First-principles data

r2SCAN run on Cu5Na8O10 in Cm, no. 8 finished: Bader volume averaged over Na sites = 8.8 Å3, Bader volume averaged over Cu sites = 13.7 Å3, Bader volume averaged over O sites = 16.1 Å3
r²SCAN+rVV10 run on C26H18N4 in P-1, no. 2 finished: Bader partial charge averaged over C sites = 0.16 e, Bader partial charge averaged over H sites = 0.07 e, Bader partial charge averaged over N sites = -1.31 e
r2SCAN run on AlSc2La in P4/mmm, no. 123 finished: N_5d(EF) of La in states/(eV·La atom) = 0.81, N_4f(EF) of La in states/(eV·La atom) = 0.13, N_3d(EF) of Sc in states/(eV·Sc atom) = 0.78, N_3p(EF) of Al in states/(eV·Al atom) = 0.15
r2SCAN run on ordered Hf0.25Zr0.75 in Imm2, no. 44 finished: interband ε2 averaged over 800–2500 nm = 41
r2SCAN run on ZrYS in P4/nmm, no. 129 finished: shear modulus G = 49.4 GPa, modulus of elasticity = 125 GPa, Poisson ratio (ν) = 0.26, density = 5.17 g/cm³, bulk modulus = 88.3 GPa, elastic anisotropy (universal index) = 1.3
r2SCAN run on Hf4PdCuP2 in Pm finished: occupation n_3p per P atom = 3.8, mean energy of the filled phosphorus 3p states measured from the Fermi level = -4.58 eV
r²SCAN+rVV10 run on C6H16Cl2P2Sn in P-1, no. 2 finished: energy above the convex hull = 18 meV atom⁻¹, cohesive energy of the solid = 3.90 eV per atom, density = 1.93 g/cm³, heat of formation with spin-orbit effects included = -0.312 eV per atom
r2SCAN run on Au4Mg6Ba in P-6m2, no. 187 finished: unscreened free-electron (Drude) plasma energy = 4.11 eV, lowest unscreened intraband plasma energy over electric-field directions = 3.12 eV, position of the lowest plasmon resonance = 8.17 eV, quasi-static Q_LSPR (−ε1/ε2) at 633 nm = 0.69, solar absorptance at zero transmittance = 27 %, visible light transmittance of a 10 nm film = 29 %
r2SCAN run on Ga4LaCa in Immm, no. 71 finished: reflection dip wavelength λ_dip = 490 nm, reflectance R(λ_dip) = 42 %
r2SCAN run on SnNiSc2 in P21/m, no. 11 finished: ε2^inter(0.5 eV) = 33, ε2^inter(0.75 eV) = 36, ε2^inter(1 eV) = 47, ε2^inter(1.25 eV) = 30, ε2^inter(1.5 eV) = 23, ε2^inter(2 eV) = 16
r2SCAN run on NiLa3Si3 in Imm2, no. 44 finished: magnetization M = 0.08 μB per atom
r²SCAN+rVV10 shifted to the HSE06 gap run on SnTe2 in Ibam, no. 72 finished: refractive index along the a axis at 589 nm = 3.55, refractive index along the b axis at 589 nm = 3.59, refractive index nc at 589 nm = 3.86